| Compound | Space group | Theory | Remark | Result |
|---|---|---|---|---|
| C<sub>8</sub>H<sub>16</sub> | P2<sub>1</sub>/c | r²SCAN+rVV10 | - | mean net atomic charge of C from Bader analysis 0.02 e; mean net atomic charge of H from Bader analysis -0.01 e |
| LiBa<sub>2</sub>CuP<sub>2</sub> | P-6m2 | r²SCAN | - | energy spacing of the two uppermost valence bands 0.00 eV |
| Sr<sub>2</sub>Pt<sub>2</sub>In | C2/c | r²SCAN | - | formation enthalpy -0.9 eV atom⁻¹ |
| Ca<sub>2</sub>Mg<sub>2</sub>Cu | Cmc2<sub>1</sub> | r²SCAN | - | principal component of the electric field gradient at the copper site -2.06 ×10²¹ V/m²; electric field gradient asymmetry η at the copper nucleus 0.74; Cu NQCC (absolute value) 11.0 MHz; highest ν<sub>NQR</sub>(Cu) 5.95 MHz |
| NiCr<sub>2</sub>Se<sub>4</sub> | C2/m | r²SCAN | - | electron effective mass m* 1.20 m_0 |
| NaFe<sub>3</sub>(SO<sub>4</sub>)<sub>2</sub>(OH)<sub>6</sub> | C2 | r²SCAN+U | - | principal component of the electric field gradient at the sodium site -0.70 ×10²¹ V/m²; electric field gradient asymmetry η at the sodium nucleus 0.03; Na NQCC (absolute value) 1.75 MHz; highest ν<sub>NQR</sub>(Na) 0.876 MHz; principal component of the electric field gradient at the sulfur site -1.55 ×10²¹ V/m²; electric field gradient asymmetry η at the sulfur nucleus 0.01 |
| TbRhIn | P-62m | r²SCAN | metallic, and in good metals electrons carry most of the heat | bulk modulus divided by modulus of rigidity 3.33; longitudinal sound velocity v<sub>L</sub> 3.90 km/s; transverse sound velocity 1.81 km/s; average speed of sound 2.04 km/s; T<sub>D</sub> 219 K; minimum phonon thermal conductivity 0.55 W/mK |
| ZrPt5Zn4 | P4/mmm | r²SCAN | - | interband contribution to ε<sub>2</sub> at 3 eV 9.9; interband contribution to ε<sub>2</sub> at 5 eV 8.1 |
| SrRh2Sb | R-3m | r²SCAN | - | average volume per atom 23 Å³ per atom |
| Sr2YTaO6 | C2/m | r²SCAN | - | average volume of strontium atoms by Bader partitioning 16.8 Å^3; average volume of yttrium atoms by Bader partitioning 11.9 Å^3; average volume of tantalum atoms by Bader partitioning 8.9 Å^3; average volume of oxygen atoms by Bader partitioning 14.5 Å^3 |
| Cs3Hg2Cl2F5 | I4/mmm | r²SCAN+rVV10 | - | stiffness matrix element C<sub>11</sub> 60.1 GPa; stiffness matrix element C<sub>12</sub> 28.6 GPa; stiffness matrix element C<sub>13</sub> 17.9 GPa; stiffness matrix element C<sub>33</sub> 55.8 GPa; stiffness matrix element C<sub>44</sub> 3.5 GPa; stiffness matrix element C<sub>66</sub> 22.3 GPa |
| Ba<sub>2</sub>AuBi<sub>3</sub> | Pmm2 | r²SCAN+rVV10 | - | G 10.4 GPa; tensile modulus 28.5 GPa; Poisson coefficient 0.37; ρ<sub>calc</sub> 8.40 g/cm³; modulus of hydrostatic compression 33.9 GPa; elastic anisotropy index Aᵁ 3.0 |
| La2NiSb | Pnma | r²SCAN+rVV10 | - | net magnetic moment μ 0.0 μB per atom |
| Zr<sub>3</sub>RuIr<sub>2</sub>Ga<sub>3</sub> | P-62m | r²SCAN | - | ε′(633 nm) 17; imaginary part of the dielectric constant at a wavelength of 633 nm 13 |
| Y12Pd6In | Im-3 | r²SCAN | - | interband contribution to ε<sub>2</sub> at 0.5 eV 55; interband contribution to ε<sub>2</sub> at 0.75 eV 40; interband contribution to ε<sub>2</sub> at 1 eV 42; interband contribution to ε<sub>2</sub> at 1.25 eV 36; interband contribution to ε<sub>2</sub> at 1.5 eV 25; interband contribution to ε<sub>2</sub> at 2 eV 18 |
| SrPt<sub>3</sub>As | I4mm | r²SCAN | - | average volume of strontium atoms by Bader partitioning 16.7 Å^3; average volume of platinum atoms by Bader partitioning 21.2 Å^3; average volume of arsenic atoms by Bader partitioning 16.1 Å^3 |
| AgCu<sub>2</sub>SiF<sub>8</sub> | P-1 | r²SCAN + spin-orbit coupling | - | Cu orbital magnetic moment (spin quantization axis along [0.90 1 −0.89]) 0.014 μ_B; Cu orbital magnetic moment (spin quantization axis along [−0.10 1 0.55]) 0.051 μ_B |
| Tb<sub>2</sub>Ni<sub>3</sub>Si<sub>5</sub> | Ibam | r²SCAN | - | average volume per atom 15 Å³ per atom |
| cadmium selenide (CdSe) | R3m | r²SCAN + spin-orbit coupling | - | energy separation between the VBM and the split-off band 0.35 eV; spin splitting of the valence band 0.00 meV; CB spin splitting 0.00 meV |
| HfZrSi2O8 | I-4m2 | r²SCAN shifted to the HSE06 gap | - | static refractive index n(0) 1.88; clamped-ion dielectric permittivity ε(∞) 3.52; refractive index n (λ = 589 nm) 1.90; birefringence in the long-wavelength limit 0.055; birefringence value (Δn) at λ = 589 nm 0.056; constringence 56 |
| Se | P212121 | r²SCAN+rVV10 | - | electron effective mass m* 1.30 m_0 |
| MnPd<sub>6</sub>In<sub>3</sub> | P2<sub>1</sub>/m | r²SCAN | - | ρ × λ (worst axis) 27.2 ×10⁻¹⁶ Ω m² |
| Ag2Cr2O7 | P-1 | GW (G₀W₀@r²SCAN) | - | theoretical E<sub>g</sub>^dir 2.50 eV; quasiparticle weight at the valence band maximum 0.68; Z<sub>CBM</sub> 0.68; theoretical energy gap including spin-orbit interaction 2.43 eV; theoretical spin-orbit-corrected direct band-gap energy 2.48 eV |
| CoPd<sub>2</sub>Te<sub>6</sub> | P-31m | r²SCAN+rVV10 | - | principal component of the electric field gradient at the cobalt site 1.60 ×10²¹ V/m²; electric field gradient asymmetry η at the cobalt nucleus 0.00; Co NQCC (absolute value) 16.3 MHz; highest ν<sub>NQR</sub>(Co) 3.49 MHz; principal component of the electric field gradient at the palladium site 1.93 ×10²¹ V/m²; electric field gradient asymmetry η at the palladium nucleus 0.00 |